First-principles data

DFT-HSE06 run on CoNiSi2V2 (space group P-3m1), superlattice with 2/2 periodicity (remark: doubtful: it includes the strain energy of another functional's geometry) finished: formation energy from the elements = -0.45 eV/atom
DFT (LDA) run on Ag6HgInMg4 (space group P2/m), superlattice with 1/1 periodicity (remark: doubtful: it includes the strain energy of another functional's geometry) finished: formation energy from the elements = -0.21 eV/atom